SrBa5O6 (space group C2/m) / r2SCAN / fixed-lattice el-ph contribution to dE_g/dT at 300 K: -0.21 meV/K / band gap ZPR at fixed lattice parameters: -320 meV / constant-volume vibrational band-gap renormalisation at 300 K: -325 meV
calcium monoaluminate (CaAl2O4) (space group P2_1/m) / r2SCAN / fixed-lattice el-ph contribution to dE_g/dT at 300 K: -0.49 meV/K / band gap ZPR at fixed lattice parameters: -657 meV / constant-volume vibrational band-gap renormalisation at 300 K: -724 meV